- GaAlPSb (space group I2$_{1}$2$_{1}$2$_{1}$, No. 24): LDA (remark: without LO-TO splitting) top zone-centre optical mode 389 cm⁻¹
- SrSnS$_{3}$ (space group R$\bar{3}$c, No. 167): PBEsol (remark: without LO-TO splitting) top zone-centre optical mode 340 cm⁻¹
- ZnB2O4 (zinc metaborate) (space group C2/c, No. 15): PBEsol (remark: without LO-TO splitting) top zone-centre optical mode 1121 cm⁻¹
- L12 CrPt$_{3}$ (space group Pm$\bar{3}$m, No. 221): SevenNet-l3i5 (machine-learned potential) (remark: without LO-TO splitting) top zone-centre optical mode 196 cm⁻¹
- WRu2Ni (space group P4/mmm), on the lattice of NbRu2Ni: PBEsol (remark: without LO-TO splitting) top zone-centre optical mode 220 cm⁻¹
- TiCo2Ga (space group Fm-3m), +4.5% biaxial strain in the (001) plane, other dimensions held: SevenNet-l3i5 (machine-learned potential) (remark: without LO-TO splitting) top zone-centre optical mode 155 cm⁻¹
- MgGa2Se4 (space group I-4): HSE06 (remark: without LO-TO splitting) top zone-centre optical mode 284 cm⁻¹
- RuPt (space group P4/mmm, No. 123), +1.8% shear deformation between [100] and [001]: vdW-DF3-opt2 (remark: without LO-TO splitting) top zone-centre optical mode 211 cm⁻¹
- Cd$_{5}$Se$_{3}$Te$_{2}$ (space group R3m, No. 160), +1.5% strain along the [0001] axis, no transverse cell relaxation: HSE06 (remark: without LO-TO splitting) top zone-centre optical mode 190 cm⁻¹
- rocksaline MgMoN$_{2}$: PBEsol (remark: without LO-TO splitting) top zone-centre optical mode 781 cm⁻¹
- KNa2BiBr6 (space group R3), +0.8% biaxial strain in the (0001) plane: HISS (remark: without LO-TO splitting) top zone-centre optical mode 166 cm⁻¹
- Nb2Pd3 (space group Immm), +1.5% uniaxial strain along [010]: MACE-MPA-0 (machine-learned potential) (remark: without LO-TO splitting) top zone-centre optical mode 179 cm⁻¹